We ran r2SCAN molecular dynamics on the recoil ejection of F from the surface of Si(100)(2×1) with H–Si–Si–H dimers after replacement of H by F to a coverage of 0.8 × 10¹⁴ atoms/cm² (primary knock-on atom F in the topmost position, 1 F–Si bond to the slab, directed along the normal toward vacuum, 1.18 nm² cell, 0 K) (remark: not checked against measurements) and found that its estimated outward kinetic energy E_k retained by the fluorine atom after ejection by a recoil of 6.766 eV is 0.17 eV and its estimated outward kinetic energy E_k retained by the fluorine atom after ejection by a recoil of 8.447 eV is 2.12 eV.
When O in-diffusion at Al-terminated Al₃Ta(110) (O coverage 1.4 atoms/nm², from the most stable surface site to the most stable subsurface site up to 2.15 Å deep) is calculated with rev-vdW-DF2 (remark: not checked against measurements), the overall ΔE‡ (no ZPE correction) is 2.52 eV, the ZPE correction to the activation energy is -0.03 eV and the pre-exp. factor (300 °C) is 6.9e+12 s⁻¹.
When the reaction AlH* → Al* + H* on Al-terminated θ-CuAl2(001) is calculated with r2SCAN+rVV10//rev-vdW-DF2 (remark: this method puts whole depositions too far uphill), the energy of reaction with all species adsorbed separately is 0.09 eV.
When monoclinic P21/c HfO₂ co-doped with Si (6.25%) and Ce (6.25%) on the cation sublattice (stress-free, Hf₂₈Si₂Ce₂O₆₄ SQS supercell, one configuration) is calculated with r2SCAN+rVV10, the effective coordination number of O is 3.0 and the mean interatomic distance from O to its bonded neighbors is 2.074 Å.
When La-doped tetragonal (P42/nmc) HfO₂ with La on 12.5% of cation sites and compensating vacancies on 3.12% of O sites (epitaxially strained to the (111) plane of the polar phase at +2% biaxial strain, in its own lowest-energy orientation, single Hf₂₈La₄O₆₂ SQS) is calculated with r2SCAN+rVV10 (remark: the tetragonal cell is distorted, and is tetragonal only on average), the average Bader charge of La is 2.15 e, the average Bader charge of Hf is 2.72 e and the average Bader charge of O is -1.37 e.
We ran r2SCAN ΔSCF on the C_O-V_O complex in baddeleyite-type hafnia (charge 0, on the O site with 3 Hf at 2.04 to 2.14 Å and the O site with 4 Hf at 2.14 to 2.25 Å, atom: Hf with 5 O at 2.05 to 2.30 Å and 1 C at 2.08 Å, 2.1 Å from the defect) (remark: such values missed their lab check, which had only other elements; the frozen core may make Hf's shifts 10 to 20% too large) and found that its Hf 4f binding energy shift with respect to the pristine bulk is -1.05 eV, its initial-state contribution to the Hf 4f core-level shift relative to the perfect crystal is -0.75 eV and its final-state contribution to the Hf 4f core-level shift relative to the perfect crystal is -0.30 eV.
When Se_O in InGaZnO₄ (IGZO) (P2/m, monoclinic) (cation-ordered structure, O site coordinated by 2 Ga + 2 Zn, average distance 2.03 Å, total magnetic moment 1 μB for q = +1 and 0 μB for q = 0, metastable configuration for q = 0) is calculated with DD-r2SCAN (remark: one charge is never the lowest (negative U)), the offset ΔQ of the potential energy curve minima for charge states +1 and 0 is 2.80 amu^½ Å and the ΔR_max between charge states +1 and 0 is 0.22 Å.
When K single atom on defective free-standing 1H-WSe₂ monolayer with one missing W atom (adsorption geometry, approach from the underside) is calculated with r2SCAN+rVV10, the net Bader charge of K is 0.88 e, the site-projected moment of K (Hirshfeld scheme) is 0.00 Bohr magnetons, the total spin magnetic moment is 1 Bohr magnetons and the shortest K–Se interatomic distance is 3.14 Å.
When the Re_Mo defect in freestanding single-layer 2H-MoS₂ at −2% biaxial strain is calculated with rev-vdW-DF2 (remark: not checked against measurements), the formation enthalpy of the neutral defect with respect to hcp Re and bcc Mo is 1.94 eV.
When interstitial H in amorphous In-Ga-Zn oxide (In:Ga:Zn = 1:3:2) (mean over sites, Fermi level at the conduction band minimum, against ½H2) is calculated with HSE06 (remark: a learned potential made the glass; not checked against measurements), the formation energy of the defect in the +1 charge state is -0.32 eV and the defect formation energy ΔE_f(q = -1) with q = -1 limited to hydride geometries is 0.88 eV.
When an isolated Ca⁰–Hf⁰ atom pair (lowest-lying state found, unrestricted orbitals) is calculated with scalar-relativistic r2SCAN, the net number of unpaired electrons at 2.2 Å is 4, the net number of unpaired electrons at 2.4 Å is 4, the net number of unpaired electrons at 2.6 Å is 4 and the net number of unpaired electrons at 2.8 Å is 4.
When Ru adatoms on Ru(10-11) (slab cell with a surface area of 0.93 nm²) is calculated with rev-vdW-DF2 (remark: not checked against measurements; lies above a mixture of thinner and denser layers in rev-vdW-DF2), the average formation energy per adsorbed species at 4.3 per square nanometre, referred to solid ruthenium is 0.60 eV, the average formation energy per adsorbed species at 7.6 per square nanometre, referred to solid ruthenium is 0.50 eV, the average formation energy per adsorbed species at 9.7 per square nanometre, referred to solid ruthenium is 0.30 eV and the average formation energy per adsorbed species at 11.9 per square nanometre, referred to solid ruthenium is 0.19 eV.
When gaseous GeH2(vinyl) (name: dihydrido(vinyl)germanium) is calculated with ωB97X-D3(BJ), the Ge partial atomic charge (Hirshfeld) is 0.21 e, the Hirshfeld charge per terminal H on the central Ge atom is -0.06 e, the sum of Hirshfeld atomic charges over the vinyl group is -0.10 e, the integrated spin density on the Ge atom (Hirshfeld partitioning) is 0.76, the integrated spin density per monoatomic H ligand of the central Ge (Hirshfeld partitioning) is 0.05 and the Hirshfeld spin density on the vinyl ligand is 0.14.
When gadolinium-doped zinc blende Al₀.₆₇Sc₀.₃₃N, 16.7 at.% on the cation sublattice (stress-free, Al₂₄Sc₁₆Gd₈N₄₈ SQS supercell, one configuration) is calculated with PBEsol (remark: not checked against measurements), the unit-cell parameter a is 4.680 Å.
When the gas-phase dissociative electron attachment e⁻ + SnCl3(OSiH3) → SnCl2(OSiH3) + Cl⁻ is calculated with PBE0-D3(BJ)//ωB97X-D3(BJ) (remark: not checked against measurements), the thermochemical onset at 0 K is 0.01 eV.
When the reaction HfCp(OMe)3 → Hf(C5H5)(OMe)2* + OMe* (HfCp(OMe)3 = (cyclopentadienyl)trimethoxohafnium) on a-Ta₂O₅ slab with 4.7 surface OH per nm² (1.27 nm² surface unit cell, gas-phase pressure of 10 Pa) is calculated with transition-state theory on ωB97M-V//r2SCAN+rVV10 (remark: r2SCAN+rVV10 missed its lab check on sticking probabilities; crowded by its periodic images; includes a rearrangement of the surface; one patch of a glass that a learned potential made; the product can fall back, so it assumes a further step that takes 1 s; the saddle may be that of another motion; the slab has a lower form; with estimated vibrations), the log10 of the site-normalised net rate (s⁻¹) at 150 °C, parallel reactions not considered is 0.0, the log10 of the site-normalised net rate (s⁻¹) at 250 °C, parallel reactions not considered is 0.2, the log10 of the site-normalised net rate (s⁻¹) at 350 °C, parallel reactions not considered is -1.1 and the log10 of the site-normalised net rate (s⁻¹) at 450 °C, parallel reactions not considered is -3.7.
When polar orthorhombic (Pca21) Hf0.5Zr0.5O2 with Gd on 12.5% of the cation sites and Nb on 12.5% of the cation sites (stress-free, one quasi-random Hf12Zr12Gd4Nb4O64 cell, lowest unconstrained path found for polarization reversal in 32 formula units) is calculated with HSE06 on r2SCAN+rVV10 geometries (remark: 4f levels left out), the calculated E_g (at the transition state) is 4.81 eV.
We ran RPBE//r2SCAN+rVV10 on the reaction AlI2* + F* + HI(g) → AlI3* + HF(g) at a top Al atom (originally bonded to 3 F and 3 O) on fluorinated alpha-Al₂O₃(0001), 10.2 F/nm² (with surface reconstruction, 1.37 nm² surface cell) (remark: not checked against measurements; a state may be metastable; the starting site has a lower form; the surface has many rebuilt forms, and lower ones may exist) and found that its reaction energy ΔE for taking up the ligand is 1.52 eV.
We ran LDA on r2SCAN+rVV10 geometries on a free-standing (001) slab of antipolar orthorhombic (Pbca) Hf₀.₅Zr₀.₅O₂ with 6 cation layers (Miller indices referred to a 10.0 × 5.2 × 5.1 Å cell, alternating Hf and Zr planes, 5 H₂O adsorbed per 53 Å² cell on each surface) (remark: not checked against measurements; some molecules are loosely bound and turn easily; sensitive to the arrangement of H) and found that its vacuum-level difference ΔE_vac between the two sides (absolute value) is 0.01 eV.
We ran HSE06 on r2SCAN geometries on an O atom (bonded to 3 Ga; 2.44 Å from the defect) at interstitial H (charge -1; as H on metal; nearest metals Zn at 1.5 Å, Ga at 2.1 Å, In at 3.3 Å, Zn at 3.4 Å and Ga at 3.5 Å) in amorphous 1:2:1 indium-gallium-zinc oxide (remark: such values missed their lab check; a learned potential made the glass; usually not the lowest form at this charge; includes a lasting rearrangement of the glass) and found that its ¹⁷O quadrupole coupling constant (C_Q) is 7.18 MHz.
We ran rev-vdW-DF2//r2SCAN+rVV10 on tetrakis(dimethylamido)hafnium adsorbed on a full inhibitor layer of 1,2,4-triazole (bound by triazole → C2H3N3*; 2.7 per nm²) on bare W(110) (1.48 nm² cell) (remark: not checked against measurements) and found that its molecular adsorption energy (negative if bound) is -1.15 eV.
We ran LAK ΔSCF on r2SCAN geometries on a Hf atom (bonded to 5 O at 2.07 to 2.56 Å and 1 N at 2.14 Å; bonded to the added N; 2.7 Å into the orthorhombic Hf0.5Zr0.5O2 from the electrode's outer plane that the polarization points away from) at N on O's site (1.4 Å outside the electrode's outer plane that the polarization points away from) in a stack of orthorhombic Hf₀.₅Zr₀.₅O₂ slab between the (111) surfaces of two TiN electrodes (remark: atoms' shifts narrowly missed their lab check; one small model of the interface; the stack's own moments are left out; a final state screened by an electron from the metal, up to 1 eV under the poorly screened one; the oxide's binding energies are probably too high) and found that its shift in Hf 4f core-electron binding energy (CEBE) on going from HfF₄ gas (vacuum-level zero) to the solid (Fermi-level zero) is -8.98 eV.
We ran r2SCAN with half a core hole on an O atom (neighbours Ga at 1.87 Å (which has 3 O), Ga at 1.87 Å (4 O), Ga at 1.94 Å (5 O); 2.42 Å from the defect) at an O vacancy (charge 0; the missing O was bonded to 3 Ga; nearest metals Ga at 1.3 Å, Ga at 1.7 Å, Ga at 3.0 Å, Ga at 3.2 Å and Ga at 3.3 Å) in Ga₂O₃ in the amorphous phase (remark: such values missed their lab check; a learned potential made the glass; includes a lasting rearrangement of the glass) and found that its chemical shift of the O K absorption edge onset vs. the same atom with the defect absent is -0.19 eV and its O K-edge XAS spectral centroid relative to that of the same atom in the absence of the defect is -0.38 eV.
We ran r2SCAN+rVV10 on a substrate-free ZrO₂ film with a thickness of 6 cation layers, cut parallel to the (001) plane of the polar Pca21 crystal (polar axis c, with 2 × (O added as a peroxide) on each face per 27 Å² cell, faces named by its polarization as cut) (remark: not checked against measurements; the film left that phase as it relaxed, and what it became depends on the search) and found that its surface excess energy per unit area relative to the parent crystal and gaseous O₂ at 0 K, averaged over both sides is 1.992 J/m^2, its ΔE vs. bulk m-phase (P21/c) and free O₂ at 0 K is 588.0 meV per cation and its vacuum-level shift on going from the negatively to the positively polarised face is -0.01 eV.